DFT results

Crystal; Symmetry; System; Method; Remark; Result
NbC; Fm-3m; one H atom captured by the C monovacancy, H coordinated by 6 Nb; RPBE on rescaled r2SCAN geometries; not checked against measurements; "binding energy of interstitial hydrogen to the vacancy excluding ZPE (positive for attraction) 1.97 eV; zero-point-corrected vacancy binding energy E_bind of interstitial H (ZPE from r2SCAN, positive when binding is favorable) 2.14 eV"
amorphous oxide of In and Zn in the atomic ratio 5:1; -; O atom (bonded to 3 In and 1 Zn at 2.14 to 2.22 Å), pristine structure from quench run 2; LAK on r2SCAN geometries; "such values missed their lab check; a learned potential made the glass"; electric quadrupole coupling constant C_Q of the O-17 nucleus 1.75 MHz
decomposition of surface-bound CH2CN to surface-bound CHCN and hydrogen adatom on Co(0001); -; -; optB88-vdW//rev-vdW-DF2; not checked against measurements; reaction energy with each species adsorbed separately 0.22 eV
reactant complex of the gas-phase oxidative addition Ru(Me-amd)2(CO) + H2O → RuH(Me-amd)2(OH)(CO); -; "singlet; Me-amd: N,N'-dimethylacetamidinate"; ωB97M-V//ωB97X-D3(BJ); not checked against measurements; enthalpy change from the free reactants at 298 K -81.2 kJ mol⁻¹
rutile TiO2–SiO2 with (001) superlattice ordering; -; alternating 5 and 1 cation layers, stress-free, space group C2/m; HSE06 on r2SCAN+rVV10 geometries; not checked against measurements; computed Eg 3.34 eV
reaction Ru(CH2CHCHCH2)(PhEt)(g) + H2(g) → Ru(s) + PhEt(g) + 2 C2H4(g); -; PhEt: ethylbenzene; optB88-vdW//rev-vdW-DF2; this method missed its lab check, putting depositions too far uphill; "reaction energy from total electronic energies -0.98 eV; ΔG at 200 °C with each gas at 1 bar -1.93 eV; ΔG at 300 °C with each gas at 1 bar -2.15 eV; ΔG at 400 °C with each gas at 1 bar -2.36 eV"
ZrCl4 + SiH4 → Zr(SiH3)Cl3 + HCl (silylation, gas phase); -; -; transition-state theory with Eckart tunneling on PW6B95-D3(BJ)//ωB97X-D3(BJ); not checked against measurements; "common logarithm of the high-pressure limiting rate coefficient in cm³ molecule⁻¹ s⁻¹ at 100 °C -39.4; common logarithm of the high-pressure limiting rate coefficient in cm³ molecule⁻¹ s⁻¹ at 200 °C -33.6; common logarithm of the high-pressure limiting rate coefficient in cm³ molecule⁻¹ s⁻¹ at 300 °C -29.8; common logarithm of the high-pressure limiting rate coefficient in cm³ molecule⁻¹ s⁻¹ at 400 °C -27.0"
amorphous In-Ga-Zn oxide (In:Ga:Zn = 2:1:1); -; Ga atom (bonded to 5 O at 1.83 to 2.23 Å), defect-free, quenched sample 3; r2SCAN meta-GGA; "such values missed their lab check; a learned potential made the glass"; "C_Q (e²qQ/h) of ⁷¹Ga 13.9 MHz; quadrupolar asymmetry parameter ηQ 0.62"
β-Si3N4(0001) with 6.0 OH and 6.0 NH per nm²; -; "reaction O-[C4H12NSi]* + MoO2Cl2 → O-MoOCl2(O[C4H12NSi])* at a full inhibitor layer of bis(dimethylamino)dimethylsilane (bound by SiMe2(NMe2)2 + H* → SiC4H12N* + C2H7N; 2.0 per nm²), 1.50 nm² cell"; HSE06-D3(BJ)//r2SCAN+rVV10; "not checked against measurements; the slab has a lower form"; reaction energy from the separated reactants to the adsorbed products -0.62 eV
amorphous oxide of In and Ga in the atomic ratio 1:5; -; "Ga atom (bonded to 4 O; 3.71 Å from the defect) at an O vacancy holding one H (charge -1; as H on metal; the missing O was bonded to 3 Ga; nearest metals Ga at 1.9 Å, Ga at 2.0 Å, Ga at 2.6 Å, Ga at 3.2 Å and Ga at 3.4 Å)"; r2SCAN meta-GGA; "not checked against measurements; a learned potential made the glass; metals trap two of the electrons, and in HSE06 such forms are almost never as stable as charge +1; without the cell's charged background, about 0.2 eV higher per unit of positive charge; with the core hole its sign may differ"; "initial-state Ga 1s binding energy relative to the average for gallium in the defect-free film -0.30 eV; initial-state Ga 1s core-level shift (CLS) from the same atom's binding energy in the pristine structure -0.09 eV"
the reaction CHNH2* → CHNH* + H* on Al-terminated RuAl(100); -; -; RPBE//rev-vdW-DF2; not checked against measurements; reaction energy with each species adsorbed separately -0.76 eV
near-interface Si dangling bond backed by three Si, Si2N2O on Si(001); -; 1.0 Å into the Si from interface 2, total charge +1, reaction: Si-H + H on an anion → bare Si + H2; r2SCAN meta-GGA; "one path at one site in one model; the H2 is bound to the site; the same calculation in HSE06 missed its lab check"; "forward reaction barrier 0.67 eV; back-reaction barrier, Eb,rev 0.12 eV; ΔE_rxn 0.55 eV"
SiI2(ads) → SiI(ads) + I(ads) on Si-terminated NbSi2(10-12); -; -; RPBE//rev-vdW-DF2; the surface itself rearranges; forward activation barrier from the adsorbed reactant 0.05 eV
HfO2 (polar orthorhombic, Pca2_1) co-doped with La on 3.12% and Gd on 3.12% of cation sites, with charge-compensating vacancies on 1.56% of the O sublattice; -; cell and ions relaxed to zero stress, single Hf30LaGdO63 SQS cell; DFT-LDA; "not checked against measurements; 4f levels left out"; computed Eg (counting any defect levels) 3.45 eV
amorphous HfO2 film on a monolayer of MoS2; -; "Mo atom (bonded to 6 S at 2.39 to 2.40 Å; 3.1 Å into the monolayer MoS2 from the interface) in a stack"; r2SCAN ΔSCF on HSE06+D3(BJ) geometries; "atoms' shifts narrowly missed their lab check; one small model of the interface"; core-level Mo 3d binding-energy shift (relative to the mean line inside the monolayer MoS2) 0.00 eV
surface-bound SiFI3 on silicon-terminated tetragonal WSi2(112); -; -; rev-vdW-DF2; this method missed its lab check; "adsorbate binding energy (negative = attractive) -0.76 eV; formation energy relative to HF(g), SiH4(g), HI(g) and H2(g) -3.93 eV"